Q: What does r2SCAN meta-GGA give for Ta-doped InGaZnO$_{4}$ (R3m, 11.1% of Zn sites substituted, 1.4×10²¹ cm⁻³) (crystal with separate Ga and Zn layers, neutral dopants in a periodic supercell, undoped r2SCAN lattice parameters, C$_{s}$ site symmetry, without SOC) (remark: not checked against measurements; another form is close in energy, and other methods may prefer it)?
A: The impurity potential seen by electrons 1.51 eV from E$_{C}$ at a crystal momentum transfer of 0.73 Å⁻¹ (rms matrix element × V$_{cell}$) is 17 eV Å³.

Q: What does HSE06 hybrid DFT give for the (V$_\text{C}$–Be$_\text{C}$) defect complex in diamond (C) (charge -3, spin 1/2, about Cs symmetry, nucleus: C with 4 C at 1.52 to 1.56 Å, 1.52 Å from the atom with the most spin, mean of 2 alike)?
A: The isotropic ¹³C hyperfine coupling constant is -13.2 MHz, the anisotropic ¹³C HFC A$_{aniso}$ (A∥ = A$_{iso}$ + 2A_aniso) is 0.67 MHz, the integrated spin magnetization in the atom's Voronoi volume is -0.004 electrons, the l = 0 projected spin population in the atom's PAW sphere is -0.002 electrons and the atomic p spin population ρ$_{p}$ (PAW sphere) is -0.009 electrons.